DFT results

Formula & Space group & System & Theory & Remark & Result & experiment \\
\hline
rhombohedral chromium nickel chloride (CrNiCl6) & R3 & - & rev-vdW-DF2 & not the ground state & average DOS within approximately ±0.2 eV of the Fermi level 0.857 states/eV per atom; electron spin polarization in an energy window around E_F -53.73 %; maximum atom-resolved spin moment 2.698 Bohr magnetons & - \\
LuPtSn & P-62m & +3% biaxial strain in the (0001) plane & r2SCAN meta-GGA & - & a 7.629 Å; lattice constant c 3.783 Å; ρ_calc 12.77 g/cm3; mean nearest-neighbour distance 2.865 Å; distance from lutetium to the closest atom in its first coordination shell 3.006 Å; first-shell Lu bond distance (max.) 3.279 Å & unstrained LuPtSn (Fe2P type, P-62m): a = 7.382, c = 3.902 Å \\
TlInS2-II & R-3m & +4.5% shear strain between [0001] and [11-20] & DFT-LDA & without LO-TO splitting & highest optical phonon frequency at Γ 278 cm^-1 & - \\
rhombohedral Tl2GeCl3I3 & R3m & (0001) in-plane biaxial strain of +1.5% & rev-vdW-DF2 & - & a 7.717 Å; lattice constant c 17.39 Å; ρ_calc 5.379 g/cm3; mean nearest-neighbour distance 2.735 Å; distance from germanium to the closest atom in its first coordination shell 2.334 Å; first-shell Ge bond distance (max.) 2.334 Å & - \\